Simulation summary

## InCs4Br5 (I4)
r2SCAN+rVV10 results
elastic constant (C16): -6.4 GPa

## Mg3Ba (Cmcm)
r2SCAN meta-GGA results
elastic constant (C11): 43.1 GPa
elastic constant (C12): 14.4 GPa
elastic constant (C13): 21.1 GPa
elastic constant (C22): 34.4 GPa
elastic constant (C23): 11.8 GPa
elastic constant (C33): 38.1 GPa

## CaAsP (Pm)
r2SCAN meta-GGA results
elastic constant (C44): 43.8 GPa
elastic constant (C55): 27.7 GPa
elastic constant (C66): 43.6 GPa
elastic constant (C15): -8.0 GPa
elastic constant (C25): 4.4 GPa
elastic constant (C35): -4.6 GPa

## Ga2Ag6Ba (P4/mmm)
r2SCAN meta-GGA results
elastic constant (C11): 115 GPa
elastic constant (C12): 20.4 GPa
elastic constant (C13): 62.5 GPa
elastic constant (C33): 88.1 GPa
elastic constant (C44): 38.4 GPa
elastic constant (C66): 5.6 GPa